DFT results

TASK run on cubic CoGeV (P-43m) (remark: doubtful: so small a gap may close between the k-points) finished: theoretical energy band gap = 0.06 eV
DFT-HSE06 run on tetragonal IrNi2W (I4/mmm) finished: theoretical energy band gap = 0.00 eV
r²SCAN+D3(BJ) run on rhombohedral Bi2GaS6Sb (R3m), at 6 GPa finished: theoretical energy band gap = 0.22 eV
DFT-PBEsol run on monoclinic CdMg2Te4Zn (Cm), -1.5% uniaxial strain along [001] finished: theoretical energy band gap = 1.37 eV